DFT results

ordered Ge0.25Si0.75 (R3m), under biaxial strain of +1.6% in the (0001) plane, other dimensions fixed by GFN1-xTB (tight binding) -> strain energy E_s 6.675 meV/atom, mean biaxial stress (tension positive) 2.822 GPa
Al1 As2 B1 (Pmm2), biaxially strained by +3% in the (001) plane by SCAN+rVV10 -> strain energy E_s 17.33 meV/atom, mean biaxial stress (tension positive) 5.030 GPa